Calculated properties

polar orthorhombic (Pca21) ZrO2 with Ge on 6.25% of the cation sites and Ce on 6.25% of the cation sites, stress-free, one quasi-random Zr28Ge2Ce2O64 cell; r2SCAN+rVV10; Bader charge of Ge (average): 2.50 e; Bader charge of Zr (average): 2.69 e; Bader charge of Ce (average): 2.42 e; Bader charge of O (average): -1.33 e
first saddle point for H$_{3}$O⁺ acid hydrolysis of the Si-N bond of SiF$_{3}$-NHSi(NH$_{2}$)$_{3}$, a cluster model of silicon nitride, in water, 3 further explicit waters, etchant at 1 mol/L, associative path; at this point: Si-O forms; B3LYP-D4/C-PCM; interatomic distance r(Si-N) for the bond to the departing group: 1.671 Å; imaginary-mode frequency ν$_{i}$ (magnitude): 74 1/cm; bond-forming Si–O distance: 3.004 Å; ∠(incoming group···central atom–leaving group): 70 deg